[LAK on r2SCAN geometries] a-InGaZnO4 (cooling rate 270 K/ps), Ga atom (bonded to 4 O; 3.48 Å from the defect) at interstitial H (charge -1; as H on metal; nearest metals Ga at 1.5 Å, Zn at 2.5 Å, In at 2.6 Å, Zn at 2.9 Å and In at 3.3 Å) (remark: such values missed their lab check; a learned potential made the glass; usually not the lowest form at this charge): ⁷¹Ga quadrupolar coupling constant C_Q = -15.6 MHz